According to r²SCAN, a Zn atom (bonded to 4 O at 1.91 to 2.11 Å) in amorphous In-Ga-Zn oxide (In:Ga:Zn = 2:3:1) (defect-free, quenched sample 2) (remark: such values missed their lab check; a learned potential made the glass) has a ⁶⁷Zn quadrupolar coupling constant C_Q of 15.4 MHz and a quadrupolar asymmetry of 0.29.

According to r2SCAN+rVV10, the etch step (*N)2(*NH)Si(SH) + H2O(g) → (*N)2Si(OH)(SH)···*NH2 (H2O adding across the Si-N back bond (to *NH)) on β-Si3N4(0001) with 6.0 NH2 and 6.0 NH per nm² (1.50 nm² cell) has a zero-point contribution to the activation barrier measured from the adsorbed reactant of -0.08 eV, a ZPE(TS) − ZPE(separated reactants) of 0.00 eV, a ZPE correction to the reactant adsorption energy of 0.08 eV and a zero-point vibrational energy (ZPVE) contribution to the reaction energy from isolated reactants to product of 0.16 eV.